DFT results

Formula	Space group	Case	Functional	Remark	CBM effective mass [m_e]
Ca3Ga2O6	I4/mmm, No. 139	-	LAK	-	0.40
MgY2SnO6	P-6m2	-	SG4	-	0.56
C4I2F6Te	C2/c	-	HSE06+D3(BJ)	-	2.43
monoclinic Cu2SiS3	Cc	at 5 GPa	GGA-PBEsol	doubtful	0.24
Li2BaSiO4	I-42m, No. 121	(100)-plane biaxial strain: +2%	r2SCAN+rVV10	-	0.53
Lu2Si2O7	Fd-3m, No. 227	-	GGA-PBEsol	-	1.12
C4Cl3CoO4Si	R3, No. 146	pressurized to 3 GPa	rVV10	-	2.85
C2H8N2	P21/c, No. 14	pressurized to 1 GPa	TASK	-	0.63
C3H6N6O5	P21/c, No. 14	pressurized to 3 GPa	HSE06+D3(BJ)	doubtful	6.88
CuCdAlSe3	Cm, No. 8	-	r²SCAN	-	0.12
C18H10Cl2O2Te2	P21/c	-	r2SCAN+D3(BJ)	-	3.03
ScAgS2	P3m1, No. 156	-	GGA-PBEsol	-	0.82
Ruddlesden–Popper K2SrTa2O7	-	-	HSE	-	0.44
Sn3Zr2SSe9	P3m1, No. 156	-	r2SCAN+D3(BJ)	-	0.47
PbGe2F6	C2/m, No. 12	-	r²SCAN	-	0.78
Ba3Mg2Cu2As4	P-3m1	+2% uniaxial strain along [11-20]	GGA-PBEsol	doubtful: the gap is so narrow that the bands may be inverted	0.58
Ba2SrSn2O7	I4/mmm	at 10 GPa	MS2	-	0.37
ordered Cs1.5Rb0.5Se	P-4m2, No. 115	-	HSE	-	0.34
Sn3SiS4Se4	P2/m	-	r2SCAN+D3(BJ)	-	0.38
CsTaN2O8	C2/m, No. 12	-	TASK	doubtful	1.01
ScCsSe2	R-3m, No. 166	-	AM05+U	-	0.51
SiCl2F3I	Cmce, No. 64	pressurized to 2 GPa	r2SCAN+D3(BJ)	-	1.49
KMgCuTe2	P2/c, No. 13	-	r²SCAN	-	0.49
CdAl2O4	P21/m	-	GGA-PBEsol	-	0.34